| Compound | System | Functional | N(E) within ~0.2 eV of E_F [states/eV per atom] | Spin polarisation of the electronic states near the Fermi level [%] | Maximum atom-resolved spin moment [Bohr magnetons] |
|---|---|---|---|---|---|
| rock-salt AmP(001) surface | t_film = 11.2 Å | r2SCAN meta-GGA | 1.516 | 99.62 | 6.263 |